DFT-LDA run on C2 W1 Y1 in Pnma, orthorhombic, (110) surface plane, slab thickness = 7.2 Å finished: work function = 4.01 eV
DFT (PBEsol) run on NiAuSn4 in P21/c, (001) surface, 13.2 Å film (remark: doubtful) finished: D(E) averaged from about 0.2 eV below to about 0.2 eV above E_F = 0.555 states/eV per atom